With a model fitted to full electron-phonon transport (PBEsol, on bands fitted to HSE06's), we obtain for CsMgH3 (R-3m) (carriers: holes) an optimal orientation-averaged p-type S²σ from a model fitted to full e-ph matrix elements of 14 μW/(cm K²).
Calculations on BiNaSe$_2$ (R$\bar{3}$m) (carriers: holes) with a model fitted to full electron-phonon transport (PBEsol, on bands fitted to HSE06's, with spin-orbit coupling) yield an optimal orientation-averaged p-type S²σ from a model fitted to full e-ph matrix elements of 15 μW/(cm K²).
Calculations on YHSe (P6$_3$/mmc) (carriers: holes) with a model fitted to full electron-phonon transport (PBEsol, on bands fitted to HSE06's) yield an optimal orientation-averaged p-type S²σ from a model fitted to full e-ph matrix elements of 8.2 μW/(cm K²).
Calculations on BeICl (Cmmm) (carriers: holes) with a model fitted to full electron-phonon transport (PBEsol, on bands fitted to HSE06's, with spin-orbit coupling) yield an optimal orientation-averaged p-type S²σ from a model fitted to full e-ph matrix elements of 4.4 μW/(cm K²).
Calculations on ordered LiGaTe$_{0.5}$Se$_{1.5}$ (C2) with a model fitted to full electron-phonon transport (PBEsol, on bands fitted to HSE06's, with spin-orbit coupling) yield an optimal orientation-averaged p-type S²σ from a model fitted to full e-ph matrix elements of 4.6 μW/(cm K²).
Calculations on antifluorite sodium telluride with a model fitted to full electron-phonon transport (PBEsol, on bands fitted to HSE06's, with spin-orbit coupling) yield an optimal orientation-averaged p-type S²σ from a model fitted to full e-ph matrix elements of 4.3 μW/(cm K²).